| Crystal | Space group | System | measured | Method | Remark | Result |
|---|---|---|---|---|---|---|
| orthorhombic Ge1 Si3 Sn2 | Imm2 | - | - | r2SCAN meta-GGA | - | mh* (harmonic average over directions) 0.119 m_e |
| monoclinic ordered MoS₀.₂₅Se₁.₇₅ | Cm | under an applied pressure of 2 GPa | - | PBE0@PBE | - | calculated band gap 1.66 eV |
| spinel Na₂WO₄ | - | under an applied pressure of 5 GPa | Na2WO4 (spinel, Fd-3m) at ambient pressure: a = 9.13 Å (298 K) | DFT (PBE) | - | lattice parameter a 9.010 Å; density ρ 5.337 g cm⁻³; mean nearest-neighbour distance 1.954 Å; d_min(Na–first shell) 2.344 Å; longest Na–neighbour distance in the first coordination sphere 2.344 Å; ΔV/V0 -7.586 % |
| PtPdCo2Ge4 | Pm | - | - | DFT (PBE) | - | lattice parameter a 5.471 Å; b-axis lattice constant 3.565 Å; unit-cell parameter c 6.165 Å; density ρ 9.804 g cm⁻³; mean nearest-neighbour distance 2.421 Å; lattice angle β of the conventional cell 90.05 degrees |
| trigonal Mg1 O6 Zn5 | P31m | -2.25% biaxial strain parallel to (0001) | - | HSE06@PBE | - | calculated band gap 2.85 eV |
| ScGe2SbTe5 | P3m1 | - | - | HSE06 hybrid DFT | - | calculated lowest direct bandgap 0.657 eV |
| orthorhombic Be2 F6 Zn1 | C222 | +1.6% biaxial strain parallel to (001) | - | HSE06@PBE | - | calculated band gap 8.40 eV |
| cubic Au2 Pb1 | Fd3̄m | +2% biaxial strain parallel to (001) | - | EAM (force field) | without LO-TO splitting | highest Γ-point phonon frequency 123 cm^-1 |